Simulation summary

stannite Cu2ZnSiTe4 (space group I-42m), Nb substituting for Zn, 1 in 4 by r2SCAN meta-GGA (remark: doubtful: the moment doesn't fit the electron count, so bands are partly filled on this k-mesh) → net spin moment of the cell 1.148 μB, largest spin moment on one atom 0.962 μB